DFT results

r2SCAN gives La<sub>7</sub>Ru<sub>2</sub>Ge<sub>2</sub> (Imm2) a free-carrier plasma energy without interband screening of 1.60 eV, a minimum Drude plasma frequency over polarization directions of 1.00 eV, an energy of the lowest plasmon mode of 11.19 eV, a percentage of solar radiation absorbed by an opaque slab of 44 %, a visible light transmittance of a 10 nm film of 19 % and a hyperbolic bandwidth of 0.00 eV.

r2SCAN gives LaRhIr<sub>2</sub>Al<sub>4</sub> (R-3m) a free-carrier plasma energy without interband screening of 4.16 eV, a minimum Drude plasma frequency over polarization directions of 2.24 eV, an energy of the lowest plasmon mode of 16.35 eV, a percentage of solar radiation absorbed by an opaque slab of 44 %, a visible light transmittance of a 10 nm film of 28 % and a hyperbolic bandwidth of 0.00 eV.

r2SCAN predicts that Mg<sub>3</sub>Ir<sub>4</sub>Ge<sub>4</sub> (Immm) has a free-carrier plasma energy without interband screening of 3.85 eV, a minimum Drude plasma frequency over polarization directions of 3.47 eV, an energy of the lowest plasmon mode of 19.44 eV, a percentage of solar radiation absorbed by an opaque slab of 47 %, a visible light transmittance of a 10 nm film of 29 % and a hyperbolic bandwidth of 0.00 eV.

r2SCAN gives CaLaZn<sub>4</sub> (Immm) a free-carrier plasma energy without interband screening of 3.94 eV, a minimum Drude plasma frequency over polarization directions of 3.36 eV, an energy of the lowest plasmon mode of 3.47 eV, a spectral width of the transmission window above the plasmon of 0.00 eV, a plasmonic FOM (−Re ε/Im ε) at 633 nm of 1.0 and a percentage of solar radiation absorbed by an opaque slab of 30 %.